TaW2Mo in Immm | HSE06 (remark: doubtful: it includes the strain energy of another functional's geometry) | E_form -0.13 eV per atom